LDA predicts that Ba2Pd2LiAgZn2 [Pm] (remark: doubtful: it includes the strain energy of another functional's geometry) has a mixing enthalpy with respect to R3m BaPdAgZn and R3m BaPdLiZn of -6.996 meV/atom.